Computed values

[rev-vdW-DF2//r2SCAN+rVV10] Al(110) + 8.9 Br/nm² (adsorbed on the bare surface), reaction Br(g) → Br(surface), 0.90 nm² cell (remark: r2SCAN+rVV10 missed its lab check; a rebuilt layer, which a real surface needn't reach): cumulative average reaction energy up to this coverage, starting from zero = -3.14 eV
[PBEsol] Ruddlesden-Popper phase Sr3Ti2O7, stress-free, space group I4/mmm, the ideal Ruddlesden-Popper cell's axes a ≤ b (remark: not checked against measurements): average M–X–M angle between connected octahedra = 178.5 degrees
[r2SCAN+rVV10] clean C54 TiSi2(001) surface, O atom (bonded to C, and to Ti of the surface) of intact adsorbed CO, coverage 0.64 per nm² (remark: the thin slab distorts; the surface is metastable, as it has a lower form): r(O-C) = 1.32 Å, adsorbate–substrate bond distance d(O–Ti) = 1.96 Å, height h above the top non-H atom of the adsorbate-free slab = 1.9 Å
[PBEsol on r2SCAN geometries] gallium phosphide in P6_3mc, extrinsic stacking fault (ESF) on (0001): electron potential-energy step across the fault, towards the cation face = 0.015 eV
[PBEsol] Hf0.5Zr0.5O2 + 6.25 at.% Yb (cation basis), orthorhombic Pbca, antipolar, with 1.56% of O sites empty to balance the dopant charge, stress-free, one quasi-random Hf15Zr15Yb2O63 cell (remark: not checked against measurements): shortest pseudocubic lattice parameter = 5.020 Å, intermediate axis length of the pseudocubic unit cell = 5.083 Å, longest pseudocubic lattice parameter = 5.241 Å
[PBEsol on r2SCAN geometries] an extra Al atom in amorphous HfSiO4, mean over cells' lowest sites (remark: not checked against measurements; a learned potential made the glass; a charge between them is left out, as it didn't stay on the guest): trap level E_t − E_v (+/3+) = 2.91 eV
[HSE06] a vacancy of S beside a vacancy of S in the same plane in free-standing monolayer GaS (remark: such values missed their lab check): trap level E_t − E_v (+/2+) = 0.16 eV, trap depth E_c − E_t (+/2+) = 3.08 eV, vacuum-referenced (+2/+1) charge transition level = -6.62 eV, trap level E_t − E_v (0/+) = 0.63 eV, trap depth E_c − E_t (0/+) = 2.61 eV, vacuum-referenced (+1/0) charge transition level = -6.15 eV
[HSE06 on r2SCAN geometries] a-In–Ga–Zn–O with cation ratio In:Ga:Zn = 1:2:1, In atom (bonded to 6 O; 2.46 Å from the defect) at interstitial H (charge -1; as a hydroxyl; nearest metals Ga at 2.3 Å, In at 2.5 Å, Ga at 2.6 Å, In at 2.8 Å and Ga at 2.9 Å) (remark: such values missed their lab check, which had only other elements; a learned potential made the glass; it may ionize in a larger cell; metals trap two of the electrons, and in HSE06 such forms are almost never as stable as charge +1; includes a lasting rearrangement of the glass): QCC C_Q for In-115 = 226 MHz
[r2SCAN+rVV10] a-TiO2 (4.1 OH/nm²), reaction [C4H9O3P]H* + Ru(EtCp)2 → [C4H9O3P]Ru(EtCp)* + EtCpH (Ru(EtCp)2 = bis(ethylcyclopentadienyl)ruthenium) at a full inhibitor layer of butylphosphonic acid (bound by BuPO3H2 + OH* → PC4H10O3* + H2O; 3.4 per nm²), 1.46 nm² cell (remark: not checked against measurements; one patch of a glass that a learned potential made): energy of the transition state with respect to the separated reactants = 1.88 eV, reaction barrier from the adsorbed state = 2.77 eV, reaction energy before product desorption, relative to the separated reactants = 0.41 eV, ΔE_r for non-interacting reactants going to non-interacting products = 1.75 eV
[transition-state theory on optB88-vdW//r2SCAN+rVV10] clean Ru(0001) surface, reaction HfCp(NMe2)3 → C11H22HfN3* + H* (by C-H scission; HfCp(NMe2)3 = (cyclopentadienyl)tris(dimethylamido)hafnium) at a full inhibitor layer of CF3COOH (bound by CF3COOH → C2O2F3* + ½ H2; 6.3 per nm²), less one molecule per cell,, 1.57 nm² cell, gas at 10 Pa (remark: not checked against measurements; a product has no bond to the surface, and might desorb; with estimated vibrations): log k_b (base 10, backward reaction, s⁻¹) at 250 °C = -5.6
[r2SCAN-D4//ωB97X-D3(BJ)] dissociative attachment process e + C2HF3 → H⁻ + C2F3 in the gas phase, parent molecule: trifluoroethylene (remark: not checked against measurements): thermochemical threshold at 0 K = 4.11 eV
[r2SCAN+SOC + Boltzmann transport with a constant mean free path] PtLa in Cmcm, r2SCAN structure, axes a < c < b (remark: not checked against measurements): orbital contribution to the transverse MR ratio (3-axis avg., B·λ = 100 T·nm) = 0.93 %, orbital contribution to the transverse MR ratio (3-axis avg., B·λ = 1000 T·nm) = 27 %, relative resistivity change from orbital motion in a longitudinal magnetic field, averaged over three axes at Bℓ = 100 T nm = 0.40 %, relative resistivity change from orbital motion in a longitudinal magnetic field, averaged over three axes at Bℓ = 1000 T nm = 11 %
[PBE0-D3(BJ)] gas-phase reaction AlH(CH3)2 → Al(CH2)(CH3) + H2 (remark: the same calculation in ωB97M-V missed its lab check on main-group barriers): activation enthalpy ΔH‡ at 298 K, one step = 280.9 kJ mol⁻¹, activation entropy at 298 K and 1 bar (one step) = -9 J/(mol K)
[r2SCAN with HSE06 band edges] 4H-SiC in P63mc, interstitial F, with the pure elements as reservoirs (remark: a lower state may be missing; not checked against measurements): midgap formation energy = 1.10 eV, equilibrium charge state for a mid-gap Fermi level = -1 e
[HSE06] HfO2/SiO2 on Si(001), Si atom (bonded to 2 O at 1.62 to 1.65 Å and 2 Si at 2.38 to 2.40 Å; 0.3 Å into the Si from the Si/SiO2 interface at the channel's lower face) in a stack (remark: one small model of the interface): ground-state IAO charge of Si = 1.08 e
[RPBE] pseudomorphic zinc on iron (100) (remark: the same calculation in r2SCAN+rVV10 missed its lab check on wetting): energy per atom to add ML 1, referenced to strain-free bulk metal (negative if wetting) = -0.63 eV, energy per atom to add ML 2, referenced to strain-free bulk metal = 0.04 eV, energy per atom to add ML 3, referenced to strain-free bulk metal = 0.05 eV, surface energy change Δγ at 1 ML, with the film metal referenced to its bulk = -1.24 J/m^2, cohesive energy per atom of the first monolayer on the substrate, including film–substrate bonding, vs. free atoms (positive = bound) = 1.37 eV, burial energy per atom of the first monolayer, below the substrate's top layer = 0.98 eV
[RPBE//rev-vdW-DF2] conversion of surface-bound cyclopentadienyl into surface-bound cyclo[CCHCHCHCH] and an adsorbed hydrogen atom on the Al/Rh-terminated (110) face of RhAl: activation barrier relative to the adsorbed reactant = 0.96 eV
[RPBE//rev-vdW-DF2] Al(CH3)F* → Al(CH3)* + F* on Rh(111): activation barrier relative to the adsorbed reactant = 1.30 eV
[DD-PBE0 on r2SCAN+rVV10 geometries] rutile-based superlattice of TiO2 and SiO2 layered parallel to the (110) plane, 3 and 1 cation planes in turn, stress-free, space group Pmma (remark: not checked against measurements; functionals give different space groups): calculated E_g = 2.68 eV
[LC-ωPBE-D3(BJ)/SMD//B3LYP-D4 with no outer waters and a literature proton hydration energy] deprotonation of [Ru(OH)(H2O)5]²⁺ in water to give [Ru(OH)2(H2O)4]⁺ and H⁺ (remark: the same calculation in ωB97M-V/SMD missed its lab check; the method's mean absolute error on like measurements is 4.1 log units): −log₁₀ K_a (T = 25 °C) = 1.4
[HSE06 + transition-state theory with a kT/h prefactor] V_O near the interfaces of SiO2 on polar-terminated GaN, 0.7 Å into the amorphous SiO2 from interface 1, the Ga face, (0001), of GaN against SiO2, total charge +2, reaction: H in the O vacancy + H on a nearby anion → the vacancy + H2 (remark: one path at one site in one model; the reactants have a lower arrangement; not checked against measurements): log10(k_f/s⁻¹) with zero-point energy correction at 125 °C = -6.4, log10(k_f/s⁻¹) with zero-point energy correction at 400 °C = 1.7
[PBEsol] Ru2Al3 in I4/mmm, randomly placed Ru vacancies, 12.0 per 100 lattice sites, or 30% of the Ru sites: electronic density of states at the Fermi energy, N(E_F) = 0.35 states/(eV atom)
[LAK on r2SCAN geometries] a-In–Ga–Zn–O with cation ratio In:Ga:Zn = 5:1:3, O atom (bonded to 3 In and 1 Zn; 3.03 Å from the defect) at an O vacancy holding one H (charge +1; as H on metal; the missing O was bonded to 2 In and 1 Zn; nearest metals In at 2.1 Å, In at 2.1 Å, Zn at 2.2 Å, In at 3.2 Å and Zn at 3.2 Å) (remark: such values missed their lab check; a learned potential made the glass): ¹⁷O quadrupolar coupling constant C_Q = -1.52 MHz
[r²SCAN] fluorine substituting for oxygen in amorphous indium gallium oxide with In:Ga = 1:2, at an O site originally bonded to Ga at 1.87 Å, Ga at 1.88 Å, Ga at 2.04 Å, Fermi level at the conduction band minimum, against ½F2 and ½O2 (remark: a learned potential made the glass; not checked against measurements; one site in one model): formation energy of the defect in the +1 charge state = -0.41 eV, formation energy of the defect in the -1 charge state = 1.32 eV
[CCSD(T)//ωB97X-D3(BJ)] gas-phase dissociative ionization e⁻ + tBuNH2 → (CH3)2CNH2⁺ + CH3 + 2 e⁻, parent molecule: tert-butylamine: thermochemical threshold at 0 K = 8.77 eV
[HISS] wurtzite gallium nitride, vacancy–H complex (V_Ga–H_i), net spin 2 μB at charge 0 and 1 μB at charge -1 (remark: the spin is unsure; such values missed their lab check): E_em^vert (e⁻ capture, initial q = 0) = 1.56 eV, vertical optical transition energy for electron ionization at q = -1 = 3.02 eV, E_em for hole capture at q = -1 (vertical, if radiative) = 1.03 eV, vertical photoionization energy for hole emission from charge state 0 = 2.50 eV
[ωB97M-V//ωB97X-D3(BJ)] gas-phase dissociation TiCp(OMe)3⁻ → TiCp(OMe)2 + OCH3⁻ (remark: not checked against measurements): D(0 K) = 2.59 eV
[rev-vdW-DF2] transition-state structure for Si diffusing into the Ta(110) slab, 1.6 Si atoms/nm², between its most stable site on the surface and that 2.15 to 4.3 Å deep (remark: the saddle leads to a state with a displaced host atom): signed vertical distance of Si above the clean slab's top atoms = -2.54 Å, r(Si–nearest Ta) = 2.28 Å, Si Bader charge = -0.87 e
[r2SCAN+rVV10] Mo(110) with 3.6×10¹⁴ cm⁻² F adsorbed on the terrace, etch step *MoF3 + *F → MoF4(g) (the Mo is an adatom, and takes F from the terrace), 1.12 nm² cell (remark: not checked against measurements; a structure isn't fully relaxed): energy change of the surface reaction up to the adsorbed products, without desorption = 0.19 eV, energy change to the adsorbed product in its lowest-energy binding mode found = -0.33 eV
[r²SCAN] cobalt disilicide in Fm-3m, isolated 0.71 nm thick (100) slab, 5 atomic layers, both faces Si-terminated, with 7.1 N atoms/nm² adsorbed in an ordered layer on the top face (remark: this method missed its lab check on elements' work functions): average work function of the top and bottom surfaces = 4.85 eV
[r²SCAN] copper in Fm-3m, isolated 2.28 nm thick (110) slab, 18 atomic layers (remark: this method missed its lab check on elements' work functions): workfunction ϕ = 4.39 eV
[harmonic transition-state theory on RPBE//rev-vdW-DF2] SiCl2I(ads) → SiClI(ads) + Cl(ads) on TiSi(210) (Si termination, b < c < a setting): 200 °C forward rate constant, log10(k/s⁻¹) = 11.4, 300 °C forward rate constant, log10(k/s⁻¹) = 11.7, 400 °C forward rate constant, log10(k/s⁻¹) = 11.9, log10(k_rev/s⁻¹) at 300 °C, per site at unit coverages = 10.4